Simulation summary

Crystal & Symmetry & Case & Theory & Remark & Surface energy [J/m²] \\
\hline
Al1 H6 Nd1 & R$\bar{3}$m & (11$\bar{2}$0)-oriented surface, 6.3 Å thin film & r²SCAN & - & 0.1 \\
S1 Sb1 U1 & P4/nmm & (100)-oriented surface, 10.0 Å thin film & PBEsol & - & 0.8 \\
Cu1 F1 Se1 Sr1 & P4/nmm & (100)-oriented surface, 6.0 Å thin film & SevenNet-0 (machine-learned potential) & - & 0.5 \\
Al1 As2 In2 N1 & I$\bar{4}$m2 & (100)-oriented surface, 7.9 Å thin film & LDA & doubtful: it includes the strain energy of another functional's geometry & 0.8 \\
Hf10Ga6N & P-31m & (10-11) surface, 8.7 Å film & PBEsol & - & 2.1 \\
Pt2 Sn1 Y2 & P4/mbm & (100)-oriented surface, 3.8 Å thin film & r²SCAN+SOC & - & 1.4 \\
ordered In$_{0.25}$Ga$_{0.75}$P$_{0.5}$As$_{0.5}$ & Cm & (010)-oriented surface, 4.0 Å thin film & r²SCAN & - & 0.6 \\
Ti4MnBi2 & I4/mcm & (100) surface, 10.4 Å film & r²SCAN & doubtful: it includes the strain energy of another functional's geometry & 1.4 \\